In in place of Si at the interface of WSi2(110) on Si(111), 1.95×10¹⁴ per cm² | DFT (r2SCAN) (remark: an idealized interface; this method failed its lab check) | change in electron barrier height upon doping 0.14 eV
fluorite-type NiSi2(111) on monoclinic MgV2O6(001) | r2SCAN+rVV10 (remark: this method failed a lab check: work of separation) | work of separation W_sep 1.00 J/m²
Ge0.75Si0.25/Ge0.90625Si0.09375 heterojunction, (001) orientation, at the in-plane lattice constant of Si0.0625Ge0.9375 | HSE06 + SOC | conduction band discontinuity ΔEc (positive if higher in Ge0.90625Si0.09375) 0.071 eV | valence band discontinuity ΔEv (positive if higher in Ge0.75Si0.25) -0.094 eV | calculated Eg(Si0.25Ge0.75) 0.823 eV | calculated Eg(Si0.09375Ge0.90625) 0.799 eV
Ge0.0625Si0.9375/Ge0.25Si0.75 heterojunction, (001) orientation, at the in-plane lattice constant of Ge | HSE06 + SOC | conduction band discontinuity ΔEc (positive if higher in Ge0.25Si0.75) 0.151 eV | valence band discontinuity ΔEv (positive if higher in Ge0.0625Si0.9375) -0.083 eV | calculated Eg(Si0.9375Ge0.0625) 0.468 eV | calculated Eg(Si0.75Ge0.25) 0.537 eV